Simulation summary

crystal & space group & system & functional & result \\
\hline
C6CrNbTa4 & P2/m & - & PET-OMat-S (machine-learned potential) & bulk modulus B_0 290 GPa \\
As6La5Y & C2/m & - & SevenNet-0 (machine-learned potential) & bulk modulus B_0 64 GPa \\
Sc6TiZr & Pmm2 & - & HSE & N(E) within ~0.2 eV of E_F 0.696 states/eV per atom; spin polarization near the Fermi level -30.22 %; maximum spin magnetic moment on a single atom 1.857 μB \\
Co2Ta & Fd-3m & pressure: 12 GPa & HSE & N(E) within ~0.2 eV of E_F 0.775 states/eV per atom; spin polarization near the Fermi level 17.97 %; maximum spin magnetic moment on a single atom 1.413 μB \\
NbIrAgAl & P42/mmc & on the lattice of NbIrCuAl & r²SCAN & N(E) within ~0.2 eV of E_F 0.448 states/eV per atom \\
Ni4W3 & I4/mmm & - & PET-OMat-S (machine-learned potential) & frequency of the lowest Γ-point optical mode (negative values denote imaginary frequencies) 48.58 1/cm \\
Cs5AuO2Te & P4/mmm & +1.5% uniaxial strain along [001] & r²SCAN & median optical transition energy 6.066 eV; strain energy E_s 0.846 meV atom⁻¹; σ (uniaxial, tension positive) 0.469 GPa \\
BeMgSe4Zn2 & C2 & - & MACE-MPA-0 (machine-learned potential) & V/N 22.8 Å3/atom \\